With hybrid DFT (HSE06), we obtain for Sr2ZrPd3Sb4 in P-4m2 a volume of 24.5 Å³ per atom. With GAM, we obtain for HfNi7 in P-6m2 a formation energy of -0.12 eV per atom. With MS1, we obtain for triclinic C<sub>2</sub>H<sub>5</sub>N<sub>11</sub>O<sub>2</sub> in No. 2 (at a pressure of 1.5 GPa) a calculated band gap of 2.22 eV. Calculations on Ni3ZnO7 in R-3 (+2% biaxial strain in the (0001) plane) with DFT (PBEsol) yield a mean electron effective mass of 2.38 electron masses. With rVV10, we obtain for triclinic C<sub>4</sub>H<sub>5</sub>F<sub>3</sub>O<sub>3</sub> in No. 2 a calculated band gap of 4.80 eV. With hybrid DFT (HSE06), we obtain for orthorhombic C4 Nb1 Sc1 Zr2 in No. 74 a density of states within about 0.4 eV of the Fermi level of 0.132 states/eV per atom. With hybrid DFT (HSE06), we obtain for cubic Cs3 F1 Po1 in No. 221 a mean electron effective mass of 0.22 electron masses. With DFT (PBEsol), we obtain for tetragonal ordered In<sub>0.2</sub>Al<sub>0.8</sub>As<sub>0.8</sub>Sb<sub>0.2</sub> in No. 119 a hole mass (harmonic mean over directions) of 0.173 m_e, a shear modulus (Hill average) of 33.70 GPa, a Young's modulus (Hill average) of 86.09 GPa, an elastic constant C11 of 116.9 GPa and an elastic constant C12 of 28.12 GPa. Calculations on rhombohedral Cr1 Mn3 V2 in No. 166 with PET-OMat-S (machine-learned potential) yield a lowest optical phonon at the zone centre (negative if imaginary) of 166.1 cm⁻¹. With PBEsol+SOC, we obtain for monoclinic Al2 Ga3 In1 Mn6 in No. 8 a density of states within about 0.4 eV of the Fermi level of 0.563 states/eV per atom, a largest spin moment on one atom of 2.500 μB and a largest orbital moment on one atom, in size of 0.022 μB. Calculations on cubic As1 Er1 Ni1 in No. 216 with PET-OMat-S (machine-learned potential) yield a bulk modulus of 112 GPa. Calculations on orthorhombic Co2 Nb1 Ru2 Ti1 in No. 44 with r²SCAN+rVV10 yield a density of states within about 0.2 eV of the Fermi level of 1.172 states/eV per atom. With hybrid DFT (HSE06), we obtain for monoclinic Cd2 Hg4 S3 Se3 in No. 8 a calculated smallest direct gap of 0.578 eV. With MGGAC, we obtain for monoclinic Re1 S6 Se2 Sn3 in No. 6 a density of states within about 0.4 eV of the Fermi level of 0.193 states/eV per atom, a spin polarisation near the Fermi level of 20.98 % and a largest spin moment on one atom of 1.560 μB. Calculations on trigonal ordered Ti<sub>0.25</sub>Zr<sub>0.75</sub>S<sub>0.25</sub>Se<sub>1.75</sub> in No. 156 with HSE06+D3 yield a calculated band gap of 0.70 eV. With LDA (VWN), we obtain for monoclinic Au3 Cu7 in No. 12 a density of states within about 0.2 eV of the Fermi level of 0.286 states/eV per atom. With PET-OMat-S (machine-learned potential), we obtain for tetragonal Co4 In3 Li1 in No. 123 a volume of 14.4 Å³ per atom. With DFT (r2SCAN), we obtain for orthorhombic Au5 Mn2 Si1 in No. 55 a density of 13.92 g/cm³, a mean distance to the nearest neighbour of 2.666 Å, a lattice constant a of 5.599 Å, a lattice constant b of 11.00 Å, a lattice constant c of 4.350 Å and a mean distance from the Mn site to its 12 nearest neighbours of 2.911 Å. With r²SCAN+SOC, we obtain for tetragonal Li1 Pd1 Pt1 Zn1 in No. 139 a formation energy of -0.56 eV per atom. Calculations on rhombohedral Cu2 Rh7 Sr3 in No. 166 (at a pressure of 10 GPa) with optB88-vdW yield a density of states within about 0.4 eV of the Fermi level of 1.083 states/eV per atom. Calculations on K2GeBr6 in I4/m (on the lattice of K2GeCl6) with DFT (PBEsol) yield a bulk modulus of 39 GPa. Calculations on hexagonal Cr1 Cu1 O2 in No. 194 (magnetic moments in a 90° spiral) with LDA+U yield a net magnetic moment of 0.00 μB per atom. Calculations on monoclinic Ag1 Cu1 Fe2 Pd6 in No. 8 with DFT (PBEsol) yield a net magnetic moment of 0.74 μB per atom. With hybrid DFT (HSE06), we obtain for trigonal B4 N1 P2 Sb1 in No. 156 (remark: doubtful: it includes the strain energy of another functional's geometry) a formation energy of 0.15 eV per atom.